First-principles data

We ran r2SCAN on SrCu2GeP (I4mm) and found that its shear modulus is 58.0 GPa, its Young modulus is 142 GPa, its Poisson's ratio is 0.23, its mass per unit volume is 6.06 g cm⁻³, its bulk modulus B is 86.2 GPa and its Ranganathan–Ostoja-Starzewski anisotropy index is 0.20.

We ran r2SCAN on triclinic Ca₄Ti₃SnSi₄O₂₀ (P1̄) and found that its shear modulus is 69.7 GPa, its Young modulus is 178 GPa, its Poisson's ratio is 0.28, its mass per unit volume is 3.79 g cm⁻³, its bulk modulus B is 126 GPa and its Ranganathan–Ostoja-Starzewski anisotropy index is 1.5.